Computed values

Bi6 O12 Ru1 (space group R-3)
functional: r2SCAN meta-GGA
V/N: 15.0 Å³ per atom